DFT results

* low-density amorphous InGaZnO₄ (5.24 g/cm³), O atom (bonded to 2 Ga and 1 Zn; 2.96 Å from the defect) at an O vacancy (charge 0; the missing O was bonded to 2 In and 2 Zn; nearest metals In at 1.8 Å, In at 2.2 Å, Zn at 2.5 Å and Zn at 2.6 Å): r2SCAN (remark: such values missed their lab check; a learned potential made the glass) ¹⁷O quadrupole coupling C_Q (eQV_zz/h) 3.93 MHz, EFG asymmetry parameter η 0.89